According to r2SCAN+rVV10, NaSH (space group P2_1/m) has an electron density-of-states effective mass of 0.76 m₀, a minimum directional electron effective mass of 0.43 m₀, a largest principal value of the conduction-band effective mass tensor of 1.04 m₀, a vertical energy gap from the conduction band edge to the next band up of 0.61 eV, a hole DOS mass of 3.11 m₀ and a lowest hole effective mass in any crystal direction of 0.79 m₀.